Computed values

When NiCo$_3$Ge$_3$Si (No. 146) is calculated with r2SCAN+rVV10, the electronic DOS in a window of about ±0.2 eV centered on the Fermi energy is 0.411 states/eV per atom.

We ran LDA on Hg$_2$Zn$_3$S$_5$ (No. 160) and found that its CBM effective mass is 0.07 m_e.

When MnLi$_2$SiTe$_4$ (No. 121) (on the lattice of MgLi2SiTe4) is calculated with PBEsol, the magnetic moment per atom is 0.62 μ_B/atom.

When PbZn4S3Se2 (Imm2) is calculated with WC (remark: doubtful: it includes the strain energy of another functional's geometry), the formation energy is -0.61 eV per atom.

We ran PBEsol+DMFT on Fe3Al2 (Fdd2) and found that its largest local d moment surviving at long times in the paramagnet is 1.309 μ_B, its maximum equal-time d-shell moment is 2.088 μ_B and its mass enhancement m*/m is 2.933.

When LaMnSbO6 (P312) (at 9 GPa) is calculated with r2SCAN, the CBM effective mass is 1.35 m_e.

When Zr$_2$V$_2$S$_7$Se (No. 8) is calculated with r2SCAN, the atomic volume is 21.4 Å³/atom.

When Ti$_2$MoN$_3$ (No. 71) is calculated with PBEsol, the electronic DOS in a window of about ±0.2 eV centered on the Fermi energy is 0.449 states/eV per atom.